lead tin sulfide (PbSnS2) in P2_1/c, #14, sheet, 1-layer slab; BEEF-vdW (remark: doubtful: it includes the strain energy of another functional's geometry); formation energy: -0.48 eV atom⁻¹
Ag-Cu compound Ag7Cu2 in R-3, #148; vdW-DF2 (remark: doubtful: it includes the strain energy of another functional's geometry); formation energy: 0.18 eV atom⁻¹